Simulation summary

LAK run on K2SnGeO4 in C2, monoclinic finished: electron effective mass = 1.14 mₑ